[EAM (force field)] Mg2Ni in C2/m, at 20 GPa: ΔH relative to P6222 = 575.9 meV atom⁻¹